- TiUAlO6 (space group P-31c): r2SCAN+U shifted to the HSE06 gap onset of direct absorption at 1 per μm 4.49 eV, theoretical onset above band gap 0.94 eV, onset of direct absorption at 10 per μm 4.87 eV, direct absorption at 589 nm 0.00 per μm, efficiency of an ideal solar cell 0.5 μm thick by direct absorption 0.1 %